Computed values

We ran rev-vdW-DF2 on the band of the Si-O stretch of OH bonded to Si (mixed with the bend of OH bonded to Si; motion of the slab's own bonds; the lower in wavenumber of 2 such; one mode per cell) at the reacting site after the step O-H* + Hf(MeCp)2Me(OMe) → O-Hf(MeCp)2Me* + MeOH on Q³ α-cristobalite SiO$_2$(101) surface (4.9 SiOH nm⁻²) (1.6 nm² cell) (remark: not checked against measurements; the product may have lower forms) and found that its integrated IR absorption intensity per cell, polarised along the surface normal is 72 km/mol.